DFT results

When Zn diffusion along the coincidence interface of Cu(111) with Ti(0001) (4:3 lattice match, 30° rotation, strains of -0.6% and -0.6% in Ti) is calculated with r2SCAN (remark: this method missed its lab check; an idealized interface; may depend on the cell's width), the Zn interstitial/interstitialcy migration energy, [-101] direction is 0.56 eV and the Zn interstitial/interstitialcy migration energy, [1-21] direction is 0.56 eV.